First-principles data

When CoVAsO6 in P-31c, No. 163 is calculated with r2SCAN+U, the net magnetization is 0.00 μB per atom.